Simulation summary

Compound & Case & Method & Remark & Reaction energy E_rxn, non-interacting separate adsorbates [eV] \\
\hline
the reaction hfac* + H2O* → Hhfac* + OH* on Ir(100) & Hhfac: hexafluoroacetylacetone (enol), hfac: hexafluoroacetylacetonate & r2SCAN+rVV10//rev-vdW-DF2 & not checked against measurements & -0.37 \\
step NH3* + F* → NH2* + HF* on Mo5Si3(110) with Si termination & - & r2SCAN+rVV10//rev-vdW-DF2 & not checked against measurements & 0.75 \\